Ba3NiTa2O9 (P-3m1): theory against experiment

Density. In the lab it is 8.017 g/cm³ (1:2 ordered hexagonal perovskite, theoretical density from lattice parameters). Calculations give 7.81 g/cm³ with DFT (PBE), 7.99 g/cm³ with hybrid DFT (HSE06), 7.97 g/cm³ with DFT (r2SCAN) and 7.95 g/cm³ with r2SCAN+U.

Static dielectric constant. Measurements give 23 (perovskite, ceramic, microwave frequency). Calculations give 39 with BLYP, 31.9 with DFT (PBE), 23.1 with HSE06+D3, 24.9 with DFT (LDA), 25.8 with r2SCAN+U and HSE06, 26.8 with hybrid DFT (HSE06), 25.8 with r2SCAN+U, with HSE06's ε∞, 27 with DFT (PBEsol), 26.4 with PBE0, 28.1 with PBE+D3, 32.6 with PBE+U, 24 with HSEsol, 23.6 with r2SCAN+rVV10, with HSE06's ε∞ and 24.8 with r2SCAN+D4, with HSE06's ε∞.

Lattice constant c. Experiment gives 7.075 Å (1:2 ordered hexagonal perovskite). Calculations give 7.157 Å with B3LYP, 7.057 Å with r2SCAN0, 7.059 Å with r2SCAN+rVV10, 7.072 Å with r2SCANh, 7.062 Å with r2SCAN+D3, 7.07 Å with r2SCAN+D4, 7.034 Å with DFT (PBEsol), 7.224 Å with BLYP, 7.083 Å with DFT (r2SCAN), 7.185 Å with revPBE, 7.081 Å with hybrid DFT (HSE06), 6.965 Å with DFT (LDA), 7.08 Å with PBE0 and 7.134 Å with DFT (PBE).